Calculations on Ti$_2$Ni$_5$Cu (I4/mmm) with r2SCAN meta-GGA yield a small-sphere absorption in water over the 400–700 nm range of 7.7 μm²/μm³ and a small-sphere absorption in water over the 700–1350 nm range of 1.8 μm²/μm³.
Calculations on Ti2AgC (R-3m) with r2SCAN meta-GGA yield a density of states at the Fermi level of 0.66 per eV per atom.
With r2SCAN+U, we obtain for CrVO$_3$ (R3c) a CBM effective mass of 8.60 m_e.
Calculations on Cs$_5$GaBr$_6$ (C2/m) with r2SCAN+rVV10 yield a ΔE$_f$ of -1.74 eV atom⁻¹.
With r2SCAN meta-GGA, we obtain for TiRhPtAl (I$\bar{4}$m2) an absorptive part of the interband relative permittivity at 3 eV of 24 and an absorptive part of the interband relative permittivity at 5 eV of 8.6.
Calculations on Cu9Ga2Al (P4/mmm) with r2SCAN meta-GGA yield a calculated E$_{gap}$ of 0.00 eV.
With r2SCAN+U, we obtain for SnV6O12 (R-3) a mean net atomic charge of Sn from Bader analysis of 2.62 e, a mean net atomic charge of V from Bader analysis of 2.05 e and a mean net atomic charge of O from Bader analysis of -1.24 e.
Calculations on GdHBrCl (P$\bar{3}$m1) with r2SCAN+rVV10 shifted to the HSE06 gap yield a refractive index n (λ → ∞) of 1.98, an electronic contribution to the dielectric constant of 3.93, a refractive index at 589 nm of 2.02, a long-wavelength refractive-index anisotropy of 0.087, an optical birefringence at 589 nm of 0.097 and a V-number of 34.